Calculated properties

| formula | case | method | remark | result |
|---|---|---|---|---|
| adsorbate-free NiAl(110) | ordered monolayer of the carboxylic acid C12H22O2 (R-COOH → RCOO* + ½ H2, R = undec-10-enyl) | rev-vdW-DF2 | not checked against measurements; a small difference, which magnifies errors | reaction energy per additional molecule as coverage goes from 3.46 to 4.33 nm⁻² (negative if favourable) -2.7 eV |
| bare (111)-oriented gold surface | ordered monolayer of the sulfonic acid C8H18O3S (R-SO3H → RSO3* + ½ H2, R = octyl) | BEEF-vdW on rev-vdW-DF2 geometries | not checked against measurements; without the herringbone reconstruction; a small difference, which magnifies errors | reaction energy per additional molecule as coverage goes from 3.43 to 3.92 nm⁻² (negative if favourable) -0.2 eV; reaction energy per additional molecule as coverage goes from 3.92 to 4.58 nm⁻² (negative if favourable) -0.4 eV |
| bare Pt(111) | ordered monolayer of the phosphonic acid C18H39O3P (R-PO(OH)2 → RPO3H* + ½ H2, R = octadecyl) | optB88-vdW on rev-vdW-DF2 geometries | not checked against measurements; a small difference, which magnifies errors | reaction energy per additional molecule as coverage goes from 3.75 to 4.28 nm⁻² (negative if favourable) -1.9 eV |
| bare rutile TiO₂(110) | ordered monolayer of the thiol C12H10S (R-SH → RS* + H*, R = biphenyl-4-yl, H* on a surface anion) | r2SCAN+rVV10 on rev-vdW-DF2 geometries | not checked against measurements; sensitive to the slab's thickness; a small difference, which magnifies errors; at one density or more, not every molecule is bonded to the surface; at one density or more, protons moved, so the layer isn't quite the equation's product | reaction energy per additional molecule as coverage goes from 3.49 to 5.23 nm⁻² (negative if favourable) -0.6 eV |
| bare (110)-oriented copper surface | ordered monolayer of the thiol C12H26S (R-SH → RS* + ½ H2, R = dodecyl) | rev-vdW-DF2 | not checked against measurements; without the metal adatoms that real thiolates bind; a thicker slab binds a little more weakly; a small difference, which magnifies errors | reaction energy per additional molecule as coverage goes from 3.72 to 4.46 nm⁻² (negative if favourable) -2.8 eV; reaction energy per additional molecule as coverage goes from 4.46 to 5.58 nm⁻² (negative if favourable) -2.4 eV |
| bare Rh(111) | ordered monolayer of the carboxylic acid C8H8O2 (R-COOH → RCOO* + ½ H2, R = benzyl) | BEEF-vdW on rev-vdW-DF2 geometries | not checked against measurements; a small difference, which magnifies errors | reaction energy per additional molecule as coverage goes from 3.22 to 4.02 nm⁻² (negative if favourable) -0.5 eV; reaction energy per additional molecule as coverage goes from 4.02 to 4.60 nm⁻² (negative if favourable) 1.0 eV |
| bare (111)-oriented aluminum surface | ordered monolayer of the phosphonic acid C11H25O3P (R-PO(OH)2 → RPO3H* + ½ H2, R = undecyl) | optB88-vdW on rev-vdW-DF2 geometries | not checked against measurements; a thicker slab binds a little more weakly; a small difference, which magnifies errors | reaction energy per additional molecule as coverage goes from 3.63 to 4.15 nm⁻² (negative if favourable) -4.0 eV; reaction energy per additional molecule as coverage goes from 4.15 to 4.84 nm⁻² (negative if favourable) -3.4 eV |
| bare monoclinic ZrO2(-111) | ordered monolayer of the phosphonic acid C11H23O3P (R-PO(OH)2 → RPO3H* + H*, R = undec-10-enyl, H* on a surface anion) | r2SCAN+rVV10 on rev-vdW-DF2 geometries | not checked against measurements; a small difference, which magnifies errors; at one density or more, a proton has passed between the heads, so the equation gives their average form; at one density or more, protons moved, so the layer isn't quite the equation's product | reaction energy per additional molecule as coverage goes from 2.25 to 4.51 nm⁻² (negative if favourable) -2.4 eV |
| clean alpha-Al₂O₃ (11̄02) | ordered monolayer of the phosphonic acid C18H39O3P (R-PO(OH)2 → RPO3H* + H*, R = octadecyl, H* on a surface anion) | r2SCAN+rVV10 on rev-vdW-DF2 geometries | not checked against measurements; a small difference, which magnifies errors; at one density or more, protons moved, so the layer isn't quite the equation's product | reaction energy per additional molecule as coverage goes from 2.74 to 4.11 nm⁻² (negative if favourable) -6.3 eV |
| bare Ga₂O₃(010) in its β phase | ordered monolayer of the thiol C18H38S (R-SH → RS* + H*, R = octadecyl, H* on a surface anion) | r2SCAN+rVV10 on rev-vdW-DF2 geometries | not checked against measurements; the uncoated surface has a lower, rebuilt form; a small difference, which magnifies errors | reaction energy per additional molecule as coverage goes from 2.91 to 4.37 nm⁻² (negative if favourable) -2.6 eV |
| bare rutile GeO₂(110) | ordered monolayer of the sulfonic acid C12H26O3S (R-SO3H → RSO3* + H*, R = dodecyl, H* on a surface anion) | r2SCAN+rVV10 on rev-vdW-DF2 geometries | not checked against measurements; sensitive to the slab's thickness; a small difference, which magnifies errors | reaction energy per additional molecule as coverage goes from 2.80 to 3.74 nm⁻² (negative if favourable) -2.3 eV |
| adsorbate-free RuO₂(110) | ordered monolayer of the alcohol C8H18O (R-OH → RO* + H*, R = octyl, H* on a surface anion) | optB88-vdW on rev-vdW-DF2 geometries | not checked against measurements; r2SCAN+rVV10's magnetism here may be an artefact; a small difference, which magnifies errors; at one density or more, without spin, though the layer may be magnetic | reaction energy per additional molecule as coverage goes from 2.55 to 3.40 nm⁻² (negative if favourable) -2.0 eV |
| bare (110)-oriented tantalum surface | ordered monolayer of the carboxylic acid C3H6O2 (R-COOH → RCOO* + ½ H2, R = ethyl) | optB88-vdW on rev-vdW-DF2 geometries | not checked against measurements; a small difference, which magnifies errors; at one density or more, a carboxylate has bent over, and binds through its carbon too | reaction energy per additional molecule as coverage goes from 3.72 to 4.35 nm⁻² (negative if favourable) -2.4 eV; reaction energy per additional molecule as coverage goes from 4.35 to 5.21 nm⁻² (negative if favourable) -2.8 eV |
| bare tetragonal SrTiO3(001), TiO2-ended | ordered monolayer of the phosphonic acid C6H7O3P (R-PO(OH)2 → RPO3H* + H*, R = phenyl, H* on a surface anion) | r2SCAN+rVV10 on rev-vdW-DF2 geometries | not checked against measurements; a small difference, which magnifies errors; at one density or more, not every molecule is bonded to the surface; at one density or more, protons moved, so the layer isn't quite the equation's product | reaction energy per additional molecule as coverage goes from 3.30 to 4.95 nm⁻² (negative if favourable) -1.5 eV |
| bare (110)-oriented tungsten surface | ordered monolayer of the phosphonic acid C18H39O3P (R-PO(OH)2 → RPO3H* + ½ H2, R = octadecyl) | BEEF-vdW on rev-vdW-DF2 geometries | not checked against measurements; a small difference, which magnifies errors | reaction energy per additional molecule as coverage goes from 3.54 to 4.04 nm⁻² (negative if favourable) -2.7 eV; reaction energy per additional molecule as coverage goes from 4.04 to 4.72 nm⁻² (negative if favourable) -3.9 eV |
| bare (111)-oriented nickel surface | ordered monolayer of the carboxylic acid C9H18O2 (R-COOH → RCOO* + ½ H2, R = octyl) | BEEF-vdW on rev-vdW-DF2 geometries | not checked against measurements; a small difference, which magnifies errors | reaction energy per additional molecule as coverage goes from 3.85 to 4.81 nm⁻² (negative if favourable) -1.1 eV; reaction energy per additional molecule as coverage goes from 4.81 to 5.50 nm⁻² (negative if favourable) 0.8 eV |
| bare rutile SnO₂(110) | ordered monolayer of the alcohol C4H10O (R-OH → RO* + H*, R = butyl, H* on a surface anion) | BEEF-vdW on rev-vdW-DF2 geometries | not checked against measurements; sensitive to the slab's thickness; a small difference, which magnifies errors; at one density or more, protons moved, so the layer isn't quite the equation's product | reaction energy per additional molecule as coverage goes from 3.11 to 4.66 nm⁻² (negative if favourable) -0.7 eV |
| bare monoclinic HfO₂(001) substrate | ordered monolayer of the carboxylic acid C7H5F9O2 (R-COOH → RCOO* + H*, R = 1H,1H,2H,2H-perfluorohexyl, H* on a surface anion) | rev-vdW-DF2 | not checked against measurements; the surface may rebuild to a lower form; a small difference, which magnifies errors; at one density or more, includes a rearrangement of the surface | reaction energy per additional molecule as coverage goes from 1.90 to 2.53 nm⁻² (negative if favourable) -2.5 eV; reaction energy per additional molecule as coverage goes from 2.53 to 3.79 nm⁻² (negative if favourable) -2.2 eV |
| bare GaN(10-10) | ordered monolayer of the carboxylic acid C7H6O2 (R-COOH → RCOO* + H*, R = phenyl, H* on a surface anion) | rev-vdW-DF2 | not checked against measurements; a small difference, which magnifies errors | reaction energy per additional molecule as coverage goes from 2.43 to 3.04 nm⁻² (negative if favourable) -3.9 eV; reaction energy per additional molecule as coverage goes from 3.04 to 4.06 nm⁻² (negative if favourable) -2.5 eV |
| 4H-SiC(0001), with one OH on each top Si atom | ordered monolayer of the silanetriol C12H12O3Si (O-H* + R-Si(OH)3 → O-Si(OH)2R* + H2O, R = biphenyl-4-yl) | r2SCAN+rVV10 on rev-vdW-DF2 geometries | not checked against measurements; on the hexagonally stacked one of this polytype's two terraces; the silanes aren't cross-linked; a small difference, which magnifies errors; at one density or more, a packing that reacted further is lower, so the layer may not last | reaction energy per additional molecule as coverage goes from 4.07 to 4.88 nm⁻² (negative if favourable) 4.6 eV |
| bare (0001)-oriented ruthenium surface | ordered monolayer of the phosphonic acid C18H39O3P (R-PO(OH)2 → RPO3H* + ½ H2, R = octadecyl) | r2SCAN+rVV10 on rev-vdW-DF2 geometries | not checked against measurements; a small difference, which magnifies errors | reaction energy per additional molecule as coverage goes from 3.17 to 3.97 nm⁻² (negative if favourable) -4.2 eV; reaction energy per additional molecule as coverage goes from 3.97 to 4.54 nm⁻² (negative if favourable) -4.6 eV |
| adsorbate-free TiC(100) | ordered monolayer of the carboxylic acid C7H6O2 (R-COOH → RCOO* + ½ H2, R = phenyl) | r2SCAN+rVV10 on rev-vdW-DF2 geometries | not checked against measurements; a small difference, which magnifies errors | reaction energy per additional molecule as coverage goes from 3.06 to 3.57 nm⁻² (negative if favourable) -1.6 eV; reaction energy per additional molecule as coverage goes from 3.57 to 4.29 nm⁻² (negative if favourable) -1.7 eV |
| Ge(111), with one H on each top Ge atom | ordered monolayer of the alkene C12H7F17 (Ge-H* + R-CH=CH2 → Ge-CH2CH2R*, R = 1H,1H,2H,2H-perfluorodecyl) | BEEF-vdW on rev-vdW-DF2 geometries | not checked against measurements; a small difference, which magnifies errors | reaction energy per additional molecule as coverage goes from 2.41 to 2.89 nm⁻² (negative if favourable) -2.8 eV; reaction energy per additional molecule as coverage goes from 2.89 to 3.61 nm⁻² (negative if favourable) -1.5 eV |